crystal & space group & case & theory & remark & result \\
\hline
Si & Fd-3m & Si vacancy at the 90° Shockley partial, Burgers vector 1/6⟨112⟩, line along ⟨110⟩, glide plane (111), core structure: glide set, with the single-period reconstruction, one defect per 15.4 Å of line & r²SCAN & this method missed its lab check & segregation energy to the dislocation for charge state 0, sign chosen so that positive means attraction 2.59 eV \\
SiC & No. 186 & substitutional V on the Si site at the Si-core 90° Shockley partial in the basal plane, 4H polytype, Burgers vector 1/3⟨1-100⟩, line along ⟨11-20⟩, glide plane (0001), core structure: glide set, with the double-period reconstruction, one defect per 12.3 Å of line & HSE06 on r2SCAN geometries & the same calculation in r2SCAN missed its lab check in Si & defect–dislocation interaction energy, attraction counted as positive, Fermi energy 0.6 eV above the valence band edge 0.97 eV; defect–dislocation interaction energy, attraction counted as positive, Fermi energy 2.91 eV above the valence band edge 1.08 eV \\